First-principles data

When the (001) face of ordered Hf0.8Zr0.2N in I4/m, #87 is calculated with the study of adsorption in HSE06 (starting from r²SCAN's structures), the E_ads(H) from HSE06 is -0.61 eV.
When interstitial Co in AgMg2AlTe4 in I-42m is calculated with r²SCAN+rVV10, against HSE06's band edges, the donor ionisation energy (EC − ED) is 0.95 eV, the energy of the defect's acceptor level (E_VBM = 0) is 2.50 eV and the ionisation energy of the defect's deepest level with respect to the closer band edge is 0.95 eV.
When Li3LaBi2 in P-3m1, #164 is calculated with r²SCAN, the D_calc is 6.50 g/cc, the energy above the convex hull of competing phases is -28 meV/atom and the cohesive energy (E_coh) is 3.09 eV/atom.
We ran r²SCAN+U, with Nd³⁺ and U = 5 eV on Sr2NdRuO6 in C2/m, #12 (U: 5, valence: 3) and found that its uppermost filled 4f level position calculated with r2SCAN + Hubbard U is -2.5 eV and its bottom of the unoccupied 4f states (r2SCAN+U) is 4.3 eV.
We ran r²SCAN on Sb as a dilute alloying solute in V2Mo2C3 in C2/m, #12 and found that its solution energy of Sb is 4.49 eV, its enthalpy of solution of Sb at saturation is 4.49 eV and its volume change per Sb solute atom is 5.2 Å^3.
When Y2InSn3 in Amm2, #38 is calculated with r²SCAN, the magnetic moment per atom is 0.00 Bohr magnetons per atom.
When the (131) surface of Nb5Sn in Cmmm is calculated with r²SCAN, the work function φ is 4.45 eV.
When L12 ScAl3 in Pm-3m (ion: Al, by: vacancy, directions: 1) is calculated with r²SCAN (on a learned potential's structures, which DFT didn't relax again where its forces were small, with any size correction from that potential's own relaxations), the migration energy for vacancy-mediated Al diffusion along the most favorable pathway is 1.03 eV.
We ran r²SCAN+rVV10 on the (110) face of tetragonal CsPb2Cl5 and found that its E_surf is 0.30 J/m2.
When PbBi3O7 in C222_1, #20 is calculated with r²SCAN, the D_calc is 9.34 g/cc and the cohesive energy (E_coh) is 3.79 eV/atom.
We ran r²SCAN on the (111) face of Pd7In in Fm-3m, #225 (remark: on the Pd side of (111), with the saddle 0.72 eV below the gas) and found that its r2SCAN activation energy for H2S dissociation from the gas phase is 0.00 eV.
We ran r²SCAN on a neutral vacancy on the N sublattice in Nd3Ru2B2N3 in I4/mmm, #139 (remark: 4f moments left out) and found that its change in net magnetic moment per vacancy is 0.98 μ_B.
When the (111) face of UFeGa5 in P4/mmm, #123 is calculated with r²SCAN, the E_surf is 1.61 J/m2.
When SrCa(O2)2 in C2 is calculated with r²SCAN, the magnetic moment per atom is 0.00 Bohr magnetons per atom.
When ordered Zr0.4Ti0.6GeO3 in Pmm2, #25 is calculated with r²SCAN, the D_calc is 4.71 g/cc, the energy above the convex hull of competing phases is 313 meV/atom and the cohesive energy (E_coh) is 5.84 eV/atom.
When CuZn2AlSe4 in I-4 is calculated with the study of doping limits (r²SCAN, against HSE06's band edges), the p-type Fermi-level pinning energy above the valence-band maximum is 0.32 eV, the E_CBM − E_pin for n-type doping is 0.85 eV and the doping limit (lesser of n-type and p-type) is 0.32 eV.